1. Zr5Ni4Al [P4/m, No. 83]: GGA-PBEsol formation energy -0.5 eV/atom